{"compound": "GaMe3 adsorbed on GaAs(100)-(2×2), ending in As-S pairs", "system": "coverage 0.78 per nm², reacted: split into GaC2H6 (on As and S) and CH3 (on As), 1 Ga-C bond opened", "method": "HSE06-D3//r²SCAN+rVV10", "remark": "not checked against measurements; other products may be lower", "energy change on reactive adsorption of the gas-phase molecule (negative if exothermic) [eV]": -2.38}
{"compound": "SiMe3Cl adsorbed on GaN(0001), with three F for every four top Ga atoms", "system": "coverage 0.95 per nm², reacted: split into SiC3H9 (on F) and Cl (on Ga), 1 Si-Cl bond opened", "method": "HSE06-D3//r²SCAN+rVV10", "remark": "not checked against measurements; the slab has an unscreened polarization field; other products may be lower", "energy change on reactive adsorption of the gas-phase molecule (negative if exothermic) [eV]": -2.15}
{"compound": "ClF3 on β-Si3N4(0001) with surface coverages of 6.0 OH/nm² and 6.0 NH/nm²", "system": "coverage 0.67 per nm², reacted: split into F2Cl (unbound) and F (unbound), 1 Cl-F bond opened", "method": "r²SCAN+rVV10", "remark": "not checked against measurements; the surface is metastable, as it has a lower form; other products may be lower", "energy change on reactive adsorption of the gas-phase molecule (negative if exothermic) [eV]": -1.24}
{"compound": "F2 adsorbed on aminated monoclinic HfO2 (001) with surface densities of 3.8 bridging NH2 and 3.8 bridging OH per nm²", "system": "coverage 0.95 per nm², reacted: split into F (on N) and F (on Hf), 1 F-F bond opened", "method": "HSE06-D3//r²SCAN+rVV10", "remark": "not checked against measurements; the surface is metastable, as it has a lower form; other products may be lower", "energy change on reactive adsorption of the gas-phase molecule (negative if exothermic) [eV]": -4.47}
{"compound": "F2 on hydroxylated β-Ga2O3(010) (5.8 terminal and 5.8 bridging OH per nm²)", "system": "coverage 0.73 per nm², reacted: split into OHF (with OH from the surface, unbound) and F (on Ga), 1 F-F bond opened", "method": "RPBE-D3//r²SCAN+rVV10", "remark": "not checked against measurements; other products may be lower", "energy change on reactive adsorption of the gas-phase molecule (negative if exothermic) [eV]": -2.23}
{"compound": "CF2 on F-terminated Si(111), all top-layer Si dangling bonds capped by F", "system": "coverage 0.87 per nm², reacted: CF3 (with F from the surface, on Si)", "method": "r²SCAN+rVV10", "remark": "not checked against measurements; an idealized termination; other products may be lower", "energy change on reactive adsorption of the gas-phase molecule (negative if exothermic) [eV]": -1.41}